Simulation summary

Q: What does r²SCAN give for Hf2Ti (space group P63/mmc)?
A: The net spin moment is 0.00 μ_B/atom.

Q: What does r2SCAN+D4 give for Ga2Cr7Te16 (space group R-3m)?
A: The net spin moment is 0.00 μ_B/atom.

Q: What does r²SCAN give for ScTi2VO6 (space group R-3) (remark: the magnetic order is undecided)?
A: The net spin moment is 0.00 μ_B/atom.

Task: estimate the r2SCAN+rVV10 result for LiGa3Al2Te2Se6 (space group C2).
Answer: net spin moment 0.00 μ_B/atom